| crystal | space group | system | theory | result | experiment |
|---|---|---|---|---|---|
| cubic CrLi6H8 | Fm-3m | - | r2SCAN | maximum magnetic moment on an individual atom 2.62 μB; net magnetization 0.35 T; abs(P(EF)) 100 %; min(E_non-FM) − EFM 39 meV per magnetic atom | - |
| tetragonal GaZnTi2 | P4/mmm | - | r2SCAN | magnetic moment per atom 0.00 Bohr magnetons per atom | - |
| orthorhombic CaCl2 | Pnnm | - | r2SCAN | crystal density 2.19 g/cc; energy above the convex hull of competing phases -252 meV atom⁻¹; E_coh per atom 4.30 eV per atom | density = 2.15 g/cm³ (hydrophilite), cohesive energy = 296 kcal/mol |
| monoclinic AlFe4Ge (31-2) surface | C2/m | - | r2SCAN | surface energy per unit area 1.62 J/m² | - |
| orthorhombic CoTi5 (130) surface | Cmcm | spin polarisation off | r2SCAN | surface energy per unit area 2.10 J/m² | - |
| monoclinic AlGaO3 | - | - | AFQMC on the volume (against r²SCAN) | relative change in cell volume on going from DFT to auxiliary-field QMC 0.6 % | - |
| tetragonal AgNaF4 (111) surface | I4/mcm | - | r2SCAN | surface energy per unit area 0.41 J/m² | - |
| Ni2TaGa | Fm-3m | (111) surface, no spin | r2SCAN | work function Φ 4.88 eV | - |